Calculations on ordered Hf2.5Ti1.5Ru (P1, #1) with PET-MAD-S 1.6 (machine-learned potential) yield a bulk modulus of 119 GPa. With HISS, we obtain for a Mo4GaGeC2(11-20) slab (P-6m2, #187) (d_slab = 6.2 Å) a density of states within about 0.2 eV of the Fermi level of 0.419 states/eV per atom.